Calculated properties

[LAK + Landauer transport] B at the symmetric Σ5 (310)[001] tilt GB in Mo (bcc), interstitial site, solute coverage 3.19 atoms/nm² (remark: the same calculation in r2SCAN missed its lab check on pure metals' clean boundaries; the solute changed the boundary's structure): solute-induced increase in specific grain boundary resistance = 0.298 fΩ m², Sharvin-corrected specific resistance = 1.00 fΩ m², mean electron reflection probability = 54.2 %, G/A (Landauer) = 0.5420 ×10¹⁵ S/m²
[r2SCAN + Landauer transport] Al at the (11-24)[1-100] symmetric tilt grain boundary in hcp Ru, substituting for Ru, 3.1 solute atoms per nm² (remark: this method missed its lab check on pure metals' clean boundaries; may not be converged): solute-induced increase in specific grain boundary resistance = 0.192 fΩ m², Sharvin-corrected specific resistance = 0.935 fΩ m², mean electron reflection probability = 62.2 %, G/A (Landauer) = 0.6654 ×10¹⁵ S/m²